DFT results

## rutile SnO2, pair made of N incorporated on the O sublattice and Al incorporated on the Sn sublattice (N_O–Al_Sn)
r2SCAN results
remark: Al_Sn–N_O(+3) has rearranged away from the named sites
transition level above valence band (+4/+3): 0.30 eV
transition level above valence band (+3/-1): 0.75 eV

## BaIn2O4 (#14), La incorporated on the Ba sublattice (La_Ba), site 4e at 0.25 0.74 0.31
HSE06 results
transition level above valence band (+1/0): 2.78 eV
transition level below conduction band (+1/0): 0.00 eV

## nordenskiöldine (CaSn(BO3)2), O interstitial (O_i)
HSE06 results
remark: further charges may be stable
transition level above valence band (+1/0): 0.77 eV
transition level below conduction band (+1/0): 5.11 eV
transition level above valence band (0/-1): 3.09 eV
transition level below conduction band (0/-1): 2.79 eV
transition level above valence band (-1/-2): 3.31 eV
transition level below conduction band (-1/-2): 2.57 eV

## ordered CdGe0.5Si0.5P2 (#82), As incorporated on the Si sublattice (As_Si)
r2SCAN with HSE06 band edges results
transition level above valence band (+1/0): 1.38 eV
transition level below conduction band (+1/0): 0.70 eV
transition level above valence band (0/-1): 1.65 eV
transition level below conduction band (0/-1): 0.43 eV

## cubic BN, pair made of the N vacancy and O incorporated on the N sublattice (V_N–O_N)
HSE06 results
remark: O_N–v_N can rearrange into a lower defect
transition level above valence band (+2/0): 3.04 eV
transition level below conduction band (+2/0): 2.76 eV

## cubic Sc2O3, N incorporated on the O sublattice (N_O)
PBE0 results
transition level above valence band (+4/+2): 1.68 eV
transition level above valence band (+2/0): 2.25 eV
transition level above valence band (0/-1): 2.58 eV

## alpha-Mg2V2O7 (#14), Li incorporated on the Mg sublattice (Li_Mg), site 4e at 0.31 0.11 0.18
r2SCAN with HSE06 band edges results
transition level above valence band (0/-1): 1.16 eV
transition level below conduction band (0/-1): 3.63 eV

## beta-Ga2O3 (C2/m), Ta on Ga's site, site 4i at 0.34 0 0.19
DD-RSH-CAM results
remark: further charges may be stable
transition level above valence band (+2/+1): 4.69 eV
transition level below conduction band (+2/+1): 1.04 eV

## InGaZnO4 (#10), pair made of H in an interstitial position and H in an interstitial position (H_i–H_i), an ordered alloy
r2SCAN results
remark: at or just beyond a band edge in HSE06
transition level above valence band (+2/0): 2.01 eV

## MgGa2GeN4 (#121), Al incorporated on the Mg sublattice (Al_Mg)
HSE06 results
transition level above valence band (+1/0): 3.39 eV
transition level below conduction band (+1/0): 0.03 eV

## Si-I, pair made of C on a lattice site and Au on a lattice site (C_Si–Au_Si)
r2SCAN results
transition level above valence band (+1/0): 0.10 eV
transition level above valence band (0/-1): 0.42 eV

## AsSF (#11), Cl incorporated on the S sublattice (Cl_S)
r2SCAN+rVV10 with HSE06 band edges results
transition level above valence band (+1/0): 1.26 eV
transition level below conduction band (+1/0): 2.19 eV
transition level above valence band (0/-1): 2.15 eV
transition level below conduction band (0/-1): 1.30 eV

## HgZn2Se3 (#9), H in an interstitial position (H_i)
DD-RSH-CAM results
transition level above valence band (+1/0): 1.88 eV
transition level below conduction band (+1/0): 0.00 eV

## ordered Mg0.75Zn0.25O (#65), Zn vacancy (V_Zn)
r2SCAN with HSE06 band edges results
transition level above valence band (-1/-2): 1.36 eV
transition level below conduction band (-1/-2): 3.92 eV

## rhombohedral Bi2Se3, Pb incorporated on the Bi sublattice (Pb_Bi)
HSE06 results
transition level above valence band (0/-1): 0.00 eV
transition level below conduction band (0/-1): 0.79 eV

## PtAs2 (Pa-3), C on As's site
HSE06 results
transition level above valence band (0/-1): 0.00 eV
transition level below conduction band (0/-1): 0.61 eV